First-principles data

According to HSE06, Ga2Al2N3P [R3m] (+1% biaxial strain in the (0001) plane) has a calculated band gap of 0.00 eV.
At the HSE06+D3(BJ) level, AsBr2F [No. 8] (lattice parameters set to AsFCl2 values) (remark: doubtful: it relaxed to a cell whose proportions differ from the given one's by over 8%) shows a calculated band gap of 3.84 eV.
At the HSE06+D3 level, C20H16 [No. 2] (at a pressure of 4.5 GPa) shows a calculated band gap of 3.56 eV.
According to LDA, CdCu2GeTe4 [No. 121] (-1.2% (001) biaxial strain) has a calculated band gap of 0.00 eV.
At the HSE06 level, Ti3MoSi4 [Pmmm] (+3% biaxial strain in the (001) plane) shows a calculated band gap of 0.00 eV.
According to r²SCAN+D3(BJ), C18H22Al2O4Se2 [No. 2] (at a pressure of 1 GPa) has a calculated band gap of 3.76 eV.
According to LDA, FeIr4 [No. 12] has a calculated band gap of 0.00 eV.
According to PBEsol, Ni2RhW [No. 123] has a calculated band gap of 0.00 eV.